DFT results

## Ba$_{2}$MgFe$_{2}$B$_{2}$P$_{4}$O$_{18}$ (P1)
r2SCAN+U results
total magnetic moment per atom: 0.0 μB per atom

## TlAsO$_{2}$ (Pbcm)
r²SCAN results
total magnetic moment per atom: 0.0 μB per atom

## Al3C (R-3m)
r²SCAN results
total magnetic moment per atom: 0.0 μB per atom

## magnesium manganese titanium oxide MgMnTi$_{2}$O$_{6}$ (R3)
r²SCAN results
total magnetic moment per atom: 0.0 μB per atom

## magnesium zinc sulfide Mg$_{3}$ZnS$_{4}$ (P$\bar{4}$3m)
r²SCAN results
total magnetic moment per atom: 0.0 μB per atom

## hafnium titanium oxide Hf$_{2}$TiO$_{6}$ (P4$_{2}$/mnm)
r²SCAN results
total magnetic moment per atom: 0.0 μB per atom

## CuCrO2 (P63/mmc)
r2SCAN+U results
total magnetic moment per atom: 0.0 μB per atom

## KYTe2 (R-3m)
r2SCAN+rVV10 results
total magnetic moment per atom: 0.0 μB per atom

## LaNi$_{2}$Sn$_{2}$ intermetallic (P4/nmm)
r²SCAN results
total magnetic moment per atom: 0.0 μB per atom

## ZrCu$_{5}$ intermetallic (F$\bar{4}$3m)
r²SCAN results
total magnetic moment per atom: 0.0 μB per atom

## Mn3Pd5Sn2 (R-3m)
r²SCAN results
total magnetic moment per atom: 0.9 μB per atom

## strontium nickel nitride Sr$_{3}$Ni$_{7}$N$_{4}$ (Immm)
r²SCAN results
total magnetic moment per atom: 0.0 μB per atom

## Hf$_{2}$InC MAX phase
r²SCAN results
total magnetic moment per atom: 0.0 μB per atom

## ThNi$_{2}$ intermetallic (Cmmm)
r²SCAN results
total magnetic moment per atom: 0.0 μB per atom

## strontium vanadium oxide SrV$_{3}$O$_{7}$ (Pmmn)
r2SCANh results
total magnetic moment per atom: 0.0 μB per atom

## Dy$_{2}$FeCo$_{3}$ intermetallic (R$\bar{3}$m)
r²SCAN results
remark: 4f moments left out
total magnetic moment per atom: 0.8 μB per atom

## Fe$_{2}$TcAl intermetallic (Fm$\bar{3}$m)
r²SCAN results
total magnetic moment per atom: 0.0 μB per atom

## magnesium cadmium telluride MgCd$_{2}$Te$_{3}$ (Cc)
r²SCAN results
total magnetic moment per atom: 0.0 μB per atom

## MgGe(BO$_{3}$)$_{2}$ (R$\bar{3}$)
r²SCAN results
total magnetic moment per atom: 0.0 μB per atom

## magnesium mercury tin phosphide MgHgSn$_{2}$P$_{4}$ (I$\bar{4}$)
HSE results
total magnetic moment per atom: 0.0 μB per atom

## FePd$_{6}$Bi intermetallic (Fm$\bar{3}$m)
r²SCAN results
total magnetic moment per atom: 0.0 μB per atom

## scandium selenide Sc$_{5}$Se$_{2}$ (C2/c)
r²SCAN results
total magnetic moment per atom: 0.0 μB per atom

## RbBaSiO$_{3}$(OH) (P2$_{1}$)
r²SCAN results
total magnetic moment per atom: 0.0 μB per atom

## wurtzite HgSe
GGA-PBEsol results
total magnetic moment per atom: 0.0 μB per atom